Calculated properties

Q: What does MACE-MPA-0 (machine-learned potential) give for Ta2CrCu in Fm-3m?
A: The polycrystalline longitudinal sound velocity is 5.058 km s⁻¹, the polycrystalline transverse sound velocity is 2.292 km s⁻¹ and the Debye temperature from elastic constants is 312.9 K.

Q: What does PET-OMat-S (machine-learned potential) give for AlCrNiTi in F-43m, #216?
A: The polycrystalline longitudinal sound velocity is 6.199 km s⁻¹, the polycrystalline transverse sound velocity is 3.224 km s⁻¹ and the Debye temperature from elastic constants is 453.8 K.

Task: estimate the PBEsol result for Ca3HfN6Zr2 in C2/m, #12.
Answer: polycrystalline longitudinal sound velocity 7.668 km s⁻¹, polycrystalline transverse sound velocity 4.714 km s⁻¹ and Debye temperature from elastic constants 660.2 K

Q: What does EAM (force field) give for AgMgPdZr in F-43m, #216?
A: The polycrystalline longitudinal sound velocity is 4.681 km s⁻¹, the polycrystalline transverse sound velocity is 2.006 km s⁻¹ and the Debye temperature from elastic constants is 253.9 K.

Q: What does PBEsol give for K2ZnCdSTe2 in Cm?
A: The polycrystalline longitudinal sound velocity is 2.817 km s⁻¹, the polycrystalline transverse sound velocity is 1.478 km s⁻¹ and the Debye temperature from elastic constants is 157.1 K.

Task: estimate the PBEsol result for C2GeLa2Si3W4 in I4mm, #107.
Answer: polycrystalline longitudinal sound velocity 5.827 km s⁻¹, polycrystalline transverse sound velocity 3.407 km s⁻¹ and Debye temperature from elastic constants 444.7 K

Task: estimate the PBEsol result for Ta2WNbC2 in Pm.
Answer: polycrystalline longitudinal sound velocity 5.886 km s⁻¹, polycrystalline transverse sound velocity 3.311 km s⁻¹ and Debye temperature from elastic constants 462.9 K

Q: What does PET-OMat-S (machine-learned potential) give for Al2As3B2P in Pm, #6?
A: The polycrystalline longitudinal sound velocity is 6.636 km s⁻¹, the polycrystalline transverse sound velocity is 3.900 km s⁻¹ and the Debye temperature from elastic constants is 494.2 K.

Q: What does PET-MAD-S 1.6 (machine-learned potential) give for AlPtV in F-43m, #216?
A: The polycrystalline longitudinal sound velocity is 5.096 km s⁻¹, the polycrystalline transverse sound velocity is 2.579 km s⁻¹ and the Debye temperature from elastic constants is 335.6 K.

Q: What does PET-OMAD-S (machine-learned potential) give for CuHf2Mo in Fm-3m, #225?
A: The polycrystalline longitudinal sound velocity is 4.194 km s⁻¹, the polycrystalline transverse sound velocity is 2.098 km s⁻¹ and the Debye temperature from elastic constants is 272.6 K.

Q: What does PBEsol give for Cr2V3W7 in Immm, #71?
A: The polycrystalline longitudinal sound velocity is 5.487 km s⁻¹, the polycrystalline transverse sound velocity is 2.875 km s⁻¹ and the Debye temperature from elastic constants is 395.2 K.

Task: estimate the PET-OMat-S (machine-learned potential) result for ordered Hf0.25Ti0.75C in Pm-3m, #221.
Answer: polycrystalline longitudinal sound velocity 8.024 km s⁻¹, polycrystalline transverse sound velocity 4.732 km s⁻¹ and Debye temperature from elastic constants 704.7 K

Q: What does HSEsol give for COTi8 in Fm-3m, #225?
A: The polycrystalline longitudinal sound velocity is 7.853 km s⁻¹, the polycrystalline transverse sound velocity is 4.373 km s⁻¹ and the Debye temperature from elastic constants is 599.6 K.

Q: What does PET-OMAD-S (machine-learned potential) give for Nb2VMo in F-43m?
A: The polycrystalline longitudinal sound velocity is 4.989 km s⁻¹, the polycrystalline transverse sound velocity is 1.924 km s⁻¹ and the Debye temperature from elastic constants is 259.1 K.

Q: What does PBEsol give for HfZr3Au4Al4 in Imm2 (remark: doubtful: it relaxed to a cell whose proportions differ from the given one's by over 8%)?
A: The polycrystalline longitudinal sound velocity is 4.089 km s⁻¹, the polycrystalline transverse sound velocity is 2.062 km s⁻¹ and the Debye temperature from elastic constants is 262.6 K.

Q: What does r2SCAN give for Al2As3In in Pmn2_1, #31?
A: The polycrystalline longitudinal sound velocity is 5.241 km s⁻¹, the polycrystalline transverse sound velocity is 2.972 km s⁻¹ and the Debye temperature from elastic constants is 338.4 K.

Task: estimate the PET-MAD-S 1.6 (machine-learned potential) result for ordered Sn0.375Si0.375Ge0.25 in Cm, #8.
Answer: polycrystalline longitudinal sound velocity 4.745 km s⁻¹, polycrystalline transverse sound velocity 2.671 km s⁻¹ and Debye temperature from elastic constants 297.9 K

Q: What does PBEsol give for Ti2CuPdAl2 in C2/m?
A: The polycrystalline longitudinal sound velocity is 6.437 km s⁻¹, the polycrystalline transverse sound velocity is 3.652 km s⁻¹ and the Debye temperature from elastic constants is 492.4 K.

Task: estimate the PBEsol result for BaSiSr in F-43m, #216.
Answer: polycrystalline longitudinal sound velocity 3.402 km s⁻¹, polycrystalline transverse sound velocity 1.839 km s⁻¹ and Debye temperature from elastic constants 181.1 K

Task: estimate the PET-OMAD-S (machine-learned potential) result for Ba2GaO6Ta in Fm-3m, #225.
Answer: polycrystalline longitudinal sound velocity 5.859 km s⁻¹, polycrystalline transverse sound velocity 3.252 km s⁻¹ and Debye temperature from elastic constants 458.6 K

Task: estimate the PBEsol result for Ge3In2La2Si in P3m1, #156.
Answer: polycrystalline longitudinal sound velocity 4.040 km s⁻¹, polycrystalline transverse sound velocity 2.129 km s⁻¹ and Debye temperature from elastic constants 246.1 K

Task: estimate the PBEsol result for AsBiPb2Sb2Zn2 in P1, #1.
Answer: polycrystalline longitudinal sound velocity 3.043 km s⁻¹, polycrystalline transverse sound velocity 1.554 km s⁻¹ and Debye temperature from elastic constants 164.3 K

Task: estimate the PET-MAD-S 1.6 (machine-learned potential) result for CsRbS in F-43m, #216.
Answer: polycrystalline longitudinal sound velocity 2.728 km s⁻¹, polycrystalline transverse sound velocity 1.369 km s⁻¹ and Debye temperature from elastic constants 131.2 K

Q: What does PBEsol give for In3Ga3Sb2As3P in Cm?
A: The polycrystalline longitudinal sound velocity is 4.188 km s⁻¹, the polycrystalline transverse sound velocity is 2.329 km s⁻¹ and the Debye temperature from elastic constants is 258.3 K.

Q: What does PET-OMat-S (machine-learned potential) give for SrLaNi4 in F-43m?
A: The polycrystalline longitudinal sound velocity is 4.019 km s⁻¹, the polycrystalline transverse sound velocity is 1.897 km s⁻¹ and the Debye temperature from elastic constants is 248.8 K.

Task: estimate the PBEsol result for Au3Nb2V2 in P3m1, #156 (remark: not the ground state).
Answer: polycrystalline longitudinal sound velocity 4.349 km s⁻¹, polycrystalline transverse sound velocity 2.027 km s⁻¹ and Debye temperature from elastic constants 267.2 K

Q: What does MACE-MPA-0 (machine-learned potential) give for CoFeNbSi in F-43m, #216?
A: The polycrystalline longitudinal sound velocity is 6.907 km s⁻¹, the polycrystalline transverse sound velocity is 3.018 km s⁻¹ and the Debye temperature from elastic constants is 441.4 K.

Q: What does PBEsol give for CGaHf2 in R-3m, #166?
A: The polycrystalline longitudinal sound velocity is 4.909 km s⁻¹, the polycrystalline transverse sound velocity is 2.910 km s⁻¹ and the Debye temperature from elastic constants is 382.1 K.

Task: estimate the PET-OMAD-S (machine-learned potential) result for CaHgNaSb in F-43m, #216.
Answer: polycrystalline longitudinal sound velocity 3.177 km s⁻¹, polycrystalline transverse sound velocity 1.855 km s⁻¹ and Debye temperature from elastic constants 206.6 K

Task: estimate the PET-OMat-S+D3(BJ) (machine-learned potential) result for Al3As4Ga5P3Sb in Pm, #6.
Answer: polycrystalline longitudinal sound velocity 5.315 km s⁻¹, polycrystalline transverse sound velocity 3.019 km s⁻¹ and Debye temperature from elastic constants 353.8 K

Q: What does PET-OMAD-S (machine-learned potential) give for C8PbSi7 in F-43m, #216?
A: The polycrystalline longitudinal sound velocity is 9.033 km s⁻¹, the polycrystalline transverse sound velocity is 5.443 km s⁻¹ and the Debye temperature from elastic constants is 800.8 K.

Q: What does PET-MAD-S 1.6 (machine-learned potential) give for cesium hexafluorohafnate (Cs2HfF6) in Fm-3m, #225?
A: The polycrystalline longitudinal sound velocity is 2.364 km s⁻¹, the polycrystalline transverse sound velocity is 1.193 km s⁻¹ and the Debye temperature from elastic constants is 143.8 K.